DFT results

## MgNiAl3 [P21/m]
r²SCAN results
bulk modulus B0: 87 GPa